DFT results

r2SCAN+rVV10 run on amorphous SiO2 with 4.1 OH per nm², carrying the product of O-H* + MoCp2H2 → O-MoH(C5H5)2* + H2, reaction MoH(C5H5)2* + H2 → MoH2(C5H5)* + CpH, slab cell with a surface area of 1.45 nm² (remark: not checked against measurements; from a constrained structure, not a true saddle; one patch of a glass that a learned potential made; the precursor's own reaction is doubtful; the slab has a lower form) finished: E_TS − E_IS, with the adsorbed state as initial state (IS) = 1.87 eV, energy of the transition state with respect to the separated reactants = 1.73 eV